K4(CO3)2·3H2O (C2/c): calculated and measured properties

### Density
| source | value | notes |
|---|---|---|
| DFT-r2SCAN | 2.22 g/cm³ | calculated |
| r²SCAN+rVV10 | 2.28 g/cm³ | calculated |
| r²SCANh | 2.23 g/cm³ | calculated |
| lab | 2.13 g/cm³ | monoclinic |